Simulation summary

Compound; Space group; Case; Theory; Remark; Result
Al7TiMo8O24; Pm; -; r2SCAN+U; -; K0 124 GPa
Cs2La4Th2Ge5Se7; P1; -; PBEsol; -; formation enthalpy -1.29 eV atom⁻¹
W2Sb; I4/mmm; -; r2SCAN; -; "ρ 12.36 g/cm^3; cohesion energy 5.95 eV atom⁻¹; total density of states (TDOS) at EF 0.231 per eV per atom"
AgTaO3; Pnma; -; r2SCAN; with most of the surface rearranged; "mean surface energy of the equilibrium morphology 0.97 J/m²; dominant facet family's share of the equilibrium crystal shape (ECS) area 26 %; equilibrium morphology flatness 1.11; elongation of the equilibrium crystal habit 1.04; ECS sphericity 0.95; 5 nm particle formation energy -2.138 eV atom⁻¹"
Mg3Sc2Al8Te8S10; P2/m; -; HSE06+D3; -; magnetic moment 0.00 μB per atom
ScI2; P-3m1; (01-12) surface; r2SCAN+D4; perhaps lowered by a distortion; specific surface energy 0.15 J/m²
(10-10) Li12Pt9Al26Si surface; P-3m1; -; r2SCAN+rVV10; -; specific surface energy 1.21 J/m²
Ag2HgSiO4; I-4; -; r2SCAN; -; magnetic moment 0.00 μB per atom
Na2TiMoO6; C2; element: Li; r2SCAN; -; "average binding energy per Li atom in the voids 2.20 eV; average Li intercalation voltage 2.20 V; volume increase of the Li-filled structure relative to the unfilled host 0.0 %; energy of the Li-filled structure relative to competing phases 83 meV/atom"
LiSmSi; P-62m; -; vdW-DF-cx; -; formation enthalpy -0.58 eV atom⁻¹
tin arsenide (SnAs); Pbam; -; r2SCAN+rVV10; -; V/N 30.9 A^3/atom
MgNiTi3SnO10; P-1; -; HSE06; -; formation enthalpy -2.63 eV atom⁻¹
Tl2GaAlTe4; I-42m; -; r2SCAN+rVV10; -; calculated VBM–CBM gap 0.84 eV
MgIn2Al6As8Te; Cmc21; -; HSE06; -; calculated VBM–CBM gap 2.08 eV
Pd5AlPb2; I4/mmm; -; a learned potential, on a structure that the potential relaxed and DFT didn't; -; "MLIP-relaxed volume (no DFT relaxation) 18.16 A^3/atom; ΔEf with both energy and relaxation from an ML potential instead of DFT -0.366 eV atom⁻¹; energy relative to competing phases from a machine-learning potential, on a geometry optimized with the potential but not with DFT 166 meV/atom"
Cu2WO4; C2/c; -; r2SCAN; -; formation enthalpy -1.51 eV atom⁻¹
Cd2GeS4; Fd-3m; -; HSE06 with spin-orbit coupling; -; "minimum direct gap minus fundamental gap from HSE06 with spin-orbit coupling 0.00 eV; SOC-induced band gap narrowing (HSE06) 0.01 eV"
(20-3) Hf2ZrNi2 surface; C2/m; non-spin-polarized; r2SCAN; -; E_vac − EF 3.43 eV
LiAgF4; P21/c; -; HSE06; -; "calculated minimum direct energy gap 3.38 eV; calculated band gap including spin-orbit coupling 3.17 eV"
KAgBaTe2; I4mm; -; a learned potential, on a structure that the potential relaxed and DFT didn't; -; "MLIP-relaxed volume (no DFT relaxation) 42.01 A^3/atom; ΔEf with both energy and relaxation from an ML potential instead of DFT -1.097 eV atom⁻¹; energy relative to competing phases from a machine-learning potential, on a geometry optimized with the potential but not with DFT 175 meV/atom"
CaB3N; P21/c; -; HSE06; -; calculated minimum direct energy gap 1.88 eV
BPH; P63mc; -; HSE06; -; calculated minimum direct energy gap 3.04 eV
Ag2MgGeO4; I-4; -; r2SCAN; -; K0 103 GPa
Si4O8Se; P1; start: r²SCAN; GW (G₀W₀@r2SCAN); -; calculated VBM–CBM gap 3.86 eV